Relaxed structures from a DFT study of P on Ga's site in Ga3AlAs4 (P-43m)

They can include metastable forms and reference structures, such as a clean host or a free molecule. Learned potentials proposed many of the starting structures, and made any amorphous part.

A periodic cell (Al12As48Ga35P, charge -1, atomic moments summing to 0.5 μB), relaxed in r2SCAN:
96
Lattice="5.6712 11.3425 5.6712 5.6712 5.6712 -11.3425 -5.6712 11.3425 -5.6712" pbc="T T T"
Ga 2.882 16.993 -14.126
As 4.251 12.727 -12.752
As 1.412 15.578 -12.757
As 4.245 24.083 -12.757
As 4.243 18.45 -12.714
Ga 2.747 19.944 -11.406
Al 5.616 5.717 -11.275
Al 5.683 11.33 -11.322
Ga 2.835 14.156 -11.34
Al 0.014 17.005 -11.334
Al 5.658 17.001 -11.341
Al 5.655 22.679 -11.33
As 4.188 9.935 -9.977
As 1.417 12.734 -9.924
As 7.099 12.727 -9.896
As -1.421 15.583 -9.938
As 4.245 15.583 -9.921
As 1.42 18.444 -9.942
As 7.07 18.411 -9.918
As 4.225 21.258 -9.939
As 7.081 24.096 -9.921
P 5.081 7.807 -9.177
Ga 2.841 11.339 -8.475
Ga -0.005 14.161 -8.517
Ga 5.661 14.153 -8.505
Ga 2.811 17.009 -8.519
Ga 8.496 16.994 -8.505
Ga 5.626 19.837 -8.531
Ga 2.825 22.677 -8.509
Ga 8.482 22.668 -8.497
Ga 5.651 25.503 -8.502
Ga 8.433 11.272 -8.392
As 6.931 9.778 -7.23
As 4.19 7.006 -7.065
As 1.402 9.913 -7.085
As -1.421 12.749 -7.09
As 4.272 12.736 -7.057
As 1.402 15.587 -7.088
As 7.076 15.578 -7.079
As 4.236 18.412 -7.089
As 9.893 18.429 -7.089
As 1.401 21.255 -7.091
As 7.021 21.26 -7.116
As 4.233 24.094 -7.073
Ga 2.84 8.515 -5.664
Al -0.013 11.329 -5.665
Al 5.76 11.269 -5.729
Ga 8.503 14.149 -5.661
Ga -2.789 14.213 -5.667
Ga 2.826 14.16 -5.677
Al -0.009 17.002 -5.662
Al 5.654 16.997 -5.668
Ga 2.826 19.842 -5.672
Ga 8.447 19.86 -5.706
Al 5.649 22.674 -5.664
As 1.418 7.071 -4.261
As 4.268 9.936 -4.27
As -4.128 12.684 -4.305
As 1.403 12.745 -4.251
As 7.065 12.738 -4.253
As 4.235 15.58 -4.252
As 1.409 18.422 -4.255
As 7.068 18.414 -4.254
As -1.421 9.904 -4.249
As -1.423 15.627 -4.217
As 9.896 15.575 -4.233
As 4.231 21.265 -4.241
Ga 2.833 5.651 -2.838
Ga -0.008 8.476 -2.835
Ga 5.653 8.49 -2.847
Ga 2.819 11.309 -2.841
Ga 5.634 14.133 -2.838
Ga -0.019 14.16 -2.831
Ga 2.817 16.999 -2.83
Ga 8.441 16.954 -2.811
Ga -0.011 19.828 -2.825
Ga 5.652 19.832 -2.839
Ga 2.798 22.666 -2.808
As 1.412 4.24 -1.411
As 4.244 7.072 -1.414
As 1.401 9.902 -1.411
As 4.221 12.728 -1.41
As 1.399 15.584 -1.407
As 7.013 15.552 -1.402
As 4.228 18.427 -1.408
As 1.35 21.277 -1.397
Ga 2.818 8.478 0.013
Al 5.654 11.321 0.001
Ga 2.817 14.161 0.01
Ga 8.477 14.169 0.002
Al 5.642 17.004 0.01
Ga 2.799 19.864 -0.007
As 4.243 9.904 1.417
As 7.07 12.741 1.422
As 4.236 15.585 1.43
Ga 5.656 14.157 2.844

A periodic cell (Al6As24Ga17P, charge -1, atomic moments summing to 0.5 μB), relaxed in r2SCAN with forces of up to 0.21 eV/Å left:
48
Lattice="-5.6712 -5.6712 5.6712 -5.6712 5.6712 5.6712 -5.6712 0 -11.3425" pbc="T T T"
As -7.172 1.275 -7.005
Al -5.696 -0.06 -5.651
Ga -8.537 2.798 -5.679
Ga -8.593 -2.889 -5.62
As -4.278 1.403 -4.264
As -10.045 -4.219 -4.159
As -7.114 -1.457 -4.246
As -9.96 1.407 -4.244
Ga -8.49 0.01 -2.853
Ga -5.708 -2.857 -2.813
Ga -2.863 -0.013 -2.84
Ga -11.385 2.823 -2.824
P -11.607 -2.553 -2.608
As -4.282 -1.428 -1.413
As -9.88 -1.327 -1.363
As -12.809 1.416 -1.403
As -7.082 1.431 -1.422
As -9.944 4.239 -1.429
Ga -8.525 -2.853 -0.015
Al -16.987 0.009 0.021
Al -11.381 0.005 0.007
Al -5.685 0.003 0
Ga -8.533 2.824 -0.014
As -12.786 -1.443 1.398
As -7.109 -1.419 1.412
As -9.957 1.426 1.419
As -4.253 1.404 1.414
As -7.113 4.25 1.398
Ga -11.349 -2.826 2.816
Ga -5.714 -2.849 2.834
Ga -2.865 -0.061 2.841
Ga -14.236 -0.009 2.778
Ga -8.524 0.01 2.82
Ga -5.681 2.843 2.806
As -9.943 -1.412 4.235
As -12.802 1.38 4.243
As -7.103 1.442 4.222
As -4.269 4.244 4.245
As -7.105 -4.284 4.252
As -4.299 -1.456 4.257
Ga -8.521 -2.845 5.646
Al -5.683 0.026 5.626
Al -11.37 -0.004 5.658
Ga -8.524 2.83 5.666
As -7.173 -1.305 6.982
As -9.97 1.427 7.074
As -7.099 4.246 7.072
Ga -8.551 0.015 8.497

A periodic cell (Al6As24Ga17P, charge +2), relaxed in HSE06:
48
Lattice="-5.6712 -5.6712 5.6712 -5.6712 5.6712 5.6712 -5.6712 0 -11.3425" pbc="T T T"
As -7.046 1.484 -7.139
As -9.95 4.281 -7.054
Ga -8.498 -2.762 -5.69
Al -11.293 0 -5.676
Al -5.606 0.021 -5.681
Ga -8.512 2.911 -5.653
As -7.061 -1.39 -4.287
As -9.913 1.429 -4.268
As -9.959 -4.192 -4.204
As -12.722 -1.461 -4.202
Ga -8.492 0.006 -2.894
P -11.342 -2.826 -2.837
Ga -14.193 0.007 -2.776
Ga -2.833 -0.014 -2.836
Ga -5.678 2.828 -2.807
Ga -11.34 2.851 -2.835
As -9.963 -1.463 -1.466
As -4.248 -1.426 -1.425
As -12.769 1.428 -1.402
As -7.109 1.39 -1.414
As -9.917 4.24 -1.408
Ga -8.488 -2.895 0.007
Al -11.387 0.002 0.008
Al -5.676 -0.018 -0.016
Al -0.062 0.022 0.011
Ga -8.496 2.82 0.011
As -9.925 -4.244 1.436
As -12.768 -1.393 1.447
As -7.095 -1.423 1.394
As -9.909 1.38 1.396
As -4.286 1.421 1.42
As -7.09 4.243 1.425
Ga -5.66 -2.843 2.806
Ga -8.504 -0.029 2.836
Ga -2.836 0.01 2.762
Ga -11.315 2.83 2.805
Ga -14.171 0.008 2.909
Ga -5.694 2.829 2.866
As -7.084 -4.244 4.235
As -4.239 -1.391 4.224
As -9.913 -1.423 4.277
As -12.723 1.422 4.252
As -7.098 1.378 4.278
Ga -8.522 -2.896 5.664
Al -11.334 -0.019 5.687
Ga -8.514 2.82 5.658
As -9.901 1.392 7.084
As -7.091 4.238 7.079

A periodic cell (Al6As24Ga17P, charge +1, net moment 1 μB), relaxed in HSE06:
48
Lattice="-5.6712 -5.6712 5.6712 -5.6712 5.6712 5.6712 -5.6712 0 -11.3425" pbc="T T T"
As -7.065 1.42 -7.114
As -9.938 4.266 -7.073
Ga -8.494 -2.798 -5.682
Al -11.311 -0.007 -5.673
Al -5.613 0.012 -5.679
Ga -8.495 2.875 -5.677
As -7.058 -1.398 -4.282
As -9.908 1.42 -4.27
As -9.92 -4.258 -4.245
Ga -8.49 -0.002 -2.872
P -11.334 -2.84 -2.838
Ga -14.188 0.002 -2.808
Ga -2.822 -0.016 -2.837
Ga -11.332 2.84 -2.841
Ga -5.667 2.824 -2.819
As -9.911 -1.424 -1.415
As -4.243 -1.424 -1.418
As -12.758 1.418 -1.414
As -7.092 1.396 -1.418
As -9.911 4.239 -1.417
Ga -8.486 -2.87 0.006
Al -11.362 -0.004 0
Al -5.668 -0.011 -0.01
Al -0.032 0.009 -0.001
Ga -8.493 2.821 0.001
As -9.912 -4.25 1.432
As -12.751 -1.416 1.429
As -7.085 -1.414 1.406
As -9.914 1.395 1.396
As -4.265 1.418 1.412
As -7.081 4.241 1.416
Ga -5.659 -2.836 2.813
Ga -8.505 -0.014 2.832
Ga -2.834 -0.006 2.782
Ga -11.317 2.834 2.814
Ga -5.679 2.821 2.85
Ga -14.158 -0.007 2.873
As -7.078 -4.246 4.236
As -4.241 -1.408 4.237
As -9.919 -1.417 4.259
As -12.731 1.42 4.25
As -7.089 1.387 4.269
Ga -8.513 -2.868 5.658
Al -11.335 -0.012 5.677
Ga -8.504 2.819 5.662
As -7.09 -1.428 7.09
As -9.91 1.402 7.082
As -7.083 4.237 7.077

A periodic cell (Al6As24Ga17P), relaxed in HSE06:
48
Lattice="-5.6712 -5.6712 5.6712 -5.6712 5.6712 5.6712 -5.6712 0 -11.3425" pbc="T T T"
As -9.916 -1.434 -7.09
As -7.08 1.368 -7.089
Ga -8.498 -2.84 -5.666
Al -11.325 -0.009 -5.677
Al -5.631 -0.008 -5.675
Ga -8.494 2.839 -5.696
As -9.902 -4.324 -4.282
As -7.064 -1.416 -4.269
As -9.906 1.412 -4.269
As -12.752 4.24 -4.26
Ga -8.489 -0.008 -2.851
P -11.331 -2.845 -2.843
Ga -2.823 -0.019 -2.843
Ga -11.329 2.826 -2.846
As -9.877 -1.382 -1.365
As -4.245 -1.424 -1.414
As -12.752 1.414 -1.424
As -7.077 1.409 -1.43
As -9.91 4.241 -1.43
Ga -8.484 -2.844 0.005
Al -11.345 -0.002 0.001
Al -5.668 -0.007 -0.01
Ga -8.496 2.821 -0.011
As -9.905 -4.258 1.418
As -12.742 -1.441 1.406
As -7.074 -1.413 1.42
As -9.923 1.414 1.403
As -4.25 1.407 1.4
As -7.075 4.244 1.401
Ga -11.326 -2.845 2.828
Ga -5.662 -2.837 2.827
Ga -14.149 -0.023 2.838
Ga -8.499 0.005 2.826
Ga -2.839 -0.018 2.811
Ga -11.327 2.831 2.833
Ga -5.666 2.82 2.822
As -7.081 -4.255 4.237
As -9.92 -1.414 4.234
As -4.261 4.248 4.245
As -12.745 1.41 4.252
As -7.073 1.405 4.257
Ga -8.511 -2.845 5.649
Al -11.329 -0.006 5.664
Ga -8.497 2.821 5.665
Al -5.686 5.658 5.654
As -7.127 -1.389 7.04
As -9.919 1.414 7.084
Ga -8.512 -0.001 8.509

A periodic cell (Al6As24Ga17P, charge -1, net moment 1 μB), relaxed in HSE06:
48
Lattice="-5.6712 -5.6712 5.6712 -5.6712 5.6712 5.6712 -5.6712 0 -11.3425" pbc="T T T"
Al -5.727 0.058 -11.254
As -7.084 1.347 -7.099
Al -5.607 0.006 -5.662
Ga -8.487 2.894 -5.71
Ga -8.478 -2.787 -5.637
Al -11.349 0.021 -5.639
As -9.869 1.421 -4.27
As -9.802 -4.349 -4.243
As -7.074 -1.352 -4.233
P -11.918 -3.58 -3.517
Ga -11.334 2.81 -2.852
Ga -5.664 2.824 -2.857
Ga -5.671 -2.822 -2.842
Ga -14.21 0.039 -2.782
Ga -2.831 0.006 -2.833
Ga -8.559 -0.032 -2.74
As -10.064 -1.528 -1.569
As -7.082 -4.205 -1.379
As -4.253 -1.411 -1.408
As -12.743 1.422 -1.375
As -7.07 1.422 -1.416
As -9.909 4.232 -1.42
Ga -8.571 -2.706 -0.068
Al -11.231 -0.037 -0.062
Al -5.66 0.02 0.016
Ga -8.485 2.83 0.008
As -9.877 -4.223 1.4
As -12.703 -1.402 1.388
As -7.099 -1.392 1.412
As -9.922 1.433 1.417
As -4.229 1.423 1.427
As -7.075 4.265 1.416
Ga -5.715 -2.834 2.834
Ga -8.511 0.017 2.838
Ga -5.658 2.84 2.835
Ga -2.88 -0.06 2.871
Ga -14.083 -0.048 2.902
As -9.955 -1.398 4.234
As -7.11 -4.236 4.268
As -4.312 -1.452 4.295
As -7.08 1.422 4.256
As -4.31 4.292 4.28
Ga -8.518 -2.775 5.673
Al -11.34 0.024 5.675
Ga -8.508 2.821 5.674
As -7.14 -1.339 7.099
As -9.94 1.434 7.109
As -7.111 4.229 7.11

A periodic cell (Al6As24Ga17P, charge -2), relaxed in HSE06 with forces of up to 0.13 eV/Å left:
48
Lattice="-5.6712 -5.6712 5.6712 -5.6712 5.6712 5.6712 -5.6712 0 -11.3425" pbc="T T T"
Al -5.848 0.151 -11.07
As -7.012 1.314 -7.203
As -10.021 -1.436 -6.973
Ga -8.472 2.915 -5.833
Al -5.579 0.011 -5.701
Ga -8.439 -2.773 -5.621
As -9.598 -4.492 -4.307
As -9.852 1.427 -4.334
As -7.049 -1.303 -4.241
As -12.851 -1.294 -4.082
P -11.677 -3.732 -3.584
Ga -5.672 -2.797 -2.853
Ga -11.317 2.788 -2.877
Ga -8.576 -0.014 -2.766
Ga -2.817 0.007 -2.825
As -10.079 -1.543 -1.623
As -7.069 -4.207 -1.391
As -4.264 -1.396 -1.4
As -12.754 1.429 -1.399
As -7.063 1.424 -1.434
As -9.881 4.221 -1.449
Ga -8.571 -2.687 -0.105
Al -11.237 -0.045 -0.112
Al -5.674 0.031 0.031
Ga -8.486 2.82 0.004
As -12.642 -1.478 1.336
As -9.838 -4.231 1.373
As -7.132 -1.377 1.418
As -9.954 1.435 1.398
As -4.228 1.423 1.441
As -7.074 4.249 1.418
Ga -11.289 -2.871 2.806
Ga -8.542 0.036 2.837
Ga -5.766 -2.786 2.881
Ga -13.97 -0.138 2.889
Ga -2.911 -0.101 2.898
Ga -5.636 2.858 2.872
As -7.15 -4.208 4.306
As -9.949 -1.403 4.252
As -7.095 1.422 4.25
Al -11.349 0.025 5.68
Ga -8.554 2.785 5.668
Ga -8.488 -2.7 5.761
Al -5.788 0.005 5.777
As -10.047 1.499 7.122
As -7.177 4.164 7.128
Ga -8.645 0.103 8.54
As -10.07 -1.29 10.01

A periodic cell (Al6As24Ga17P, charge +2), relaxed in DD-RSH-CAM:
48
Lattice="-5.6712 -5.6712 5.6712 -5.6712 5.6712 5.6712 -5.6712 0 -11.3425" pbc="T T T"
As -7.04 1.487 -7.142
As -9.955 4.286 -7.048
Ga -8.501 -2.763 -5.687
Al -11.293 -0.005 -5.672
Al -5.606 0.026 -5.685
Ga -8.51 2.91 -5.656
As -7.056 -1.385 -4.293
As -9.913 1.426 -4.272
As -9.965 -4.189 -4.201
As -12.716 -1.465 -4.199
Ga -8.494 0.001 -2.893
P -11.342 -2.827 -2.837
Ga -14.191 0.003 -2.777
Ga -2.833 -0.012 -2.836
Ga -11.34 2.849 -2.835
Ga -5.68 2.829 -2.804
As -9.969 -1.467 -1.47
As -4.252 -1.424 -1.424
As -12.768 1.425 -1.399
As -7.109 1.385 -1.411
As -9.92 4.243 -1.406
Ga -8.49 -2.895 0.003
Al -11.387 -0.002 0.004
Al -5.675 -0.018 -0.016
Al -0.062 0.027 0.016
Ga -8.496 2.821 0.01
As -9.929 -4.243 1.434
As -12.767 -1.389 1.445
As -7.094 -1.421 1.389
As -9.911 1.374 1.389
As -4.291 1.421 1.419
As -7.087 4.246 1.424
Ga -5.657 -2.841 2.803
Ga -8.504 -0.03 2.836
Ga -2.834 0.013 2.763
Ga -11.313 2.83 2.8
Ga -14.173 0.012 2.908
Ga -5.695 2.83 2.871
As -7.079 -4.244 4.237
As -4.24 -1.388 4.225
As -9.914 -1.421 4.282
As -12.718 1.421 4.253
As -7.096 1.371 4.284
Ga -8.52 -2.896 5.667
Al -11.334 -0.019 5.688
Ga -8.514 2.821 5.658
As -9.901 1.387 7.081
As -7.089 4.24 7.078

A periodic cell (Al6As24Ga17P, charge +1, net moment 1 μB), relaxed in DD-RSH-CAM:
48
Lattice="-5.6712 -5.6712 5.6712 -5.6712 5.6712 5.6712 -5.6712 0 -11.3425" pbc="T T T"
As -7.058 1.43 -7.114
As -9.94 4.269 -7.071
Ga -8.495 -2.799 -5.68
Al -11.309 -0.008 -5.675
Al -5.619 0.011 -5.683
Ga -8.499 2.875 -5.674
As -12.75 -1.428 -4.25
As -7.057 -1.399 -4.282
As -9.911 1.416 -4.271
As -9.93 -4.252 -4.245
Ga -8.491 -0.004 -2.872
P -11.334 -2.84 -2.84
Ga -14.184 0 -2.807
Ga -2.825 -0.014 -2.838
Ga -11.332 2.837 -2.84
Ga -5.667 2.828 -2.823
As -9.924 -1.425 -1.419
As -4.246 -1.423 -1.419
As -12.755 1.415 -1.41
As -7.089 1.395 -1.419
As -9.914 4.243 -1.416
Ga -8.488 -2.87 0.002
Al -11.36 -0.002 0.002
Al -5.668 -0.013 -0.012
Al -0.032 0.008 0.002
Ga -8.494 2.821 0
As -9.918 -4.254 1.424
As -12.751 -1.41 1.425
As -7.082 -1.416 1.402
As -9.915 1.393 1.397
As -4.267 1.413 1.409
As -7.08 4.245 1.414
Ga -5.659 -2.838 2.816
Ga -8.501 -0.015 2.832
Ga -2.83 -0.002 2.786
Ga -11.32 2.831 2.817
Ga -5.677 2.825 2.847
Ga -14.163 -0.003 2.872
As -7.075 -4.251 4.241
As -4.241 -1.407 4.238
As -9.918 -1.417 4.263
As -12.73 1.414 4.254
As -7.082 1.388 4.271
Ga -8.51 -2.869 5.661
Al -11.333 -0.012 5.677
Ga -8.504 2.821 5.662
As -9.911 1.399 7.081
As -7.081 4.241 7.078

A periodic cell (Al6As24Ga17P), relaxed in DD-RSH-CAM:
48
Lattice="-5.6712 -5.6712 5.6712 -5.6712 5.6712 5.6712 -5.6712 0 -11.3425" pbc="T T T"
As -9.917 -1.431 -7.09
As -7.069 1.373 -7.092
Ga -8.501 -2.838 -5.663
Al -11.321 -0.012 -5.675
Al -5.63 -0.005 -5.678
Ga -8.491 2.84 -5.7
As -9.913 -4.318 -4.278
As -7.059 -1.412 -4.273
As -9.906 1.412 -4.273
As -12.75 4.242 -4.261
Ga -8.493 -0.012 -2.853
P -11.33 -2.846 -2.843
Ga -14.18 -0.006 -2.832
Ga -2.822 -0.02 -2.842
Ga -11.329 2.825 -2.846
As -9.891 -1.385 -1.371
As -4.248 -1.422 -1.411
As -12.752 1.413 -1.419
As -7.078 1.404 -1.429
As -9.912 4.243 -1.428
Ga -8.489 -2.845 -0.001
Al -11.349 -0.004 -0.001
Al -5.669 -0.007 -0.01
Ga -8.497 2.821 -0.012
As -9.908 -4.26 1.416
As -12.742 -1.438 1.406
As -7.075 -1.412 1.415
As -9.927 1.409 1.397
As -4.253 1.404 1.398
As -7.072 4.245 1.398
Ga -11.327 -2.845 2.83
Ga -5.662 -2.837 2.825
Ga -14.153 -0.018 2.838
Ga -8.499 0.005 2.826
Ga -2.835 -0.015 2.811
Ga -11.326 2.831 2.832
Ga -5.666 2.82 2.823
As -7.078 -4.257 4.239
As -9.919 -1.413 4.24
As -4.265 4.253 4.25
As -12.742 1.408 4.254
As -7.069 1.4 4.262
Ga -8.506 -2.846 5.654
Al -11.328 -0.007 5.665
Ga -8.496 2.82 5.665
Al -5.688 5.661 5.657
As -7.112 -1.393 7.047
As -9.919 1.409 7.083

A periodic cell (Al6As24Ga17P, charge -1, net moment 1 μB), relaxed in DD-RSH-CAM:
48
Lattice="-5.6712 -5.6712 5.6712 -5.6712 5.6712 5.6712 -5.6712 0 -11.3425" pbc="T T T"
Al -5.724 0.061 -11.253
As -7.073 1.355 -7.094
Al -5.605 0.009 -5.661
Ga -8.482 2.898 -5.71
Ga -8.48 -2.782 -5.637
Al -11.344 0.022 -5.638
As -9.867 1.419 -4.274
As -9.812 -4.338 -4.237
As -7.071 -1.347 -4.236
P -11.926 -3.575 -3.517
Ga -11.334 2.808 -2.854
Ga -5.668 2.822 -2.856
Ga -5.672 -2.824 -2.846
Ga -14.204 0.034 -2.776
Ga -2.829 0.005 -2.832
Ga -8.568 -0.04 -2.739
As -10.09 -1.543 -1.586
As -7.08 -4.205 -1.373
As -4.256 -1.411 -1.407
As -12.74 1.421 -1.368
As -7.072 1.413 -1.413
As -9.914 4.234 -1.417
Ga -8.58 -2.703 -0.077
Al -11.229 -0.042 -0.068
Al -5.658 0.019 0.016
Ga -8.485 2.829 0.008
As -9.877 -4.224 1.398
As -12.702 -1.393 1.387
As -7.1 -1.391 1.403
As -9.924 1.425 1.411
As -4.229 1.421 1.425
As -7.072 4.266 1.413
Ga -5.715 -2.836 2.829
Ga -8.511 0.014 2.839
Ga -5.657 2.84 2.836
Ga -2.874 -0.054 2.874
Ga -14.087 -0.043 2.906
As -9.959 -1.398 4.239
As -7.105 -4.238 4.271
As -4.315 -1.447 4.294
As -7.076 1.417 4.26
As -4.313 4.294 4.286
Ga -8.513 -2.775 5.676
Al -11.339 0.024 5.675
Ga -8.507 2.821 5.674
As -7.124 -1.341 7.103
As -9.936 1.427 7.108
As -7.107 4.234 7.107

A periodic cell (Al6As24Ga17P, charge -2), relaxed in DD-RSH-CAM:
48
Lattice="-5.6712 -5.6712 5.6712 -5.6712 5.6712 5.6712 -5.6712 0 -11.3425" pbc="T T T"
Al -5.844 0.153 -11.068
As -7.01 1.321 -7.209
As -10.036 -1.435 -6.973
Ga -8.461 2.918 -5.833
Al -5.581 0.02 -5.705
Ga -8.443 -2.765 -5.624
As -9.603 -4.484 -4.303
As -7.04 -1.301 -4.251
As -9.855 1.433 -4.344
As -12.845 -1.299 -4.08
P -11.679 -3.721 -3.583
Ga -5.671 -2.806 -2.863
Ga -11.319 2.79 -2.879
Ga -5.62 2.787 -2.858
Ga -8.577 -0.015 -2.78
Ga -2.809 0.009 -2.818
As -10.088 -1.543 -1.633
As -7.067 -4.206 -1.389
As -4.264 -1.402 -1.408
As -12.75 1.429 -1.392
As -7.068 1.408 -1.422
As -9.89 4.223 -1.444
Ga -8.577 -2.691 -0.106
Al -11.242 -0.051 -0.11
Al -5.659 0.031 0.03
Ga -8.484 2.824 0.004
As -12.638 -1.478 1.346
As -9.839 -4.24 1.375
As -7.132 -1.365 1.402
As -9.948 1.425 1.387
As -4.229 1.425 1.447
As -7.072 4.25 1.422
Ga -8.545 0.031 2.84
Ga -5.768 -2.785 2.867
Ga -13.973 -0.137 2.895
Ga -2.912 -0.103 2.9
Ga -5.637 2.86 2.879
As -7.137 -4.205 4.31
As -9.96 -1.401 4.262
As -7.094 1.416 4.254
Al -11.357 0.026 5.685
Ga -8.552 2.786 5.666
Ga -8.487 -2.705 5.762
Al -5.789 0.007 5.781
As -10.044 1.492 7.114
As -7.174 4.17 7.124
Ga -8.642 0.103 8.547
As -10.068 -1.288 10.018
